Simulation summary

When magnesium at the aluminum position in scandium aluminum oxide ScAlO3 [R32] (25% Mg doping) is calculated with DFT (LDA) (remark: doubtful), the total spin magnetic moment of the cell is 0.003 μB and the largest local spin magnetic moment μ_spin is 0.001 μB.
When a freestanding sheet of 1T-PtSe2 (2 monolayers) is calculated with vdW-DF-cx, the CBM depth below vacuum is 4.73 eV.
When the neutral platinum vacancy (site 3 of 3) in platinum nickel silicide PtNiSi2 [Pm] (vs. pure elements, 24 atoms/cell) is calculated with MACE-MPA-0 (machine-learned potential), the formation energy E_f is 1.91 eV.
When the cobalt zinc oxide Co3Zn2O8 [P63mc] is calculated with WC (remark: doubtful: it includes the strain energy of another functional's geometry), the E_f is -1.15 eV atom⁻¹.